First-principles data

Compound & Space group & System & Theory & Remark & Result \\
\hline
PbPo(1 1 0) surface & Fm-3m & film 9.3 angstroms in thickness & DFT (r2SCAN) & - & nearest-neighbor distance averaged over all atoms 3.132 Å; slab thickness between the outermost nuclei 7.553 Å; shortest interatomic distance d_min 3.125 Å \\
ordered Mg0.125Cd0.75Zn0.125Se & P-42m & Sb_Se (next to 3 Cd and 1 Mg), 1 out of 16 & DFT-PBEsol & doubtful & energy of substitution 2.37 eV \\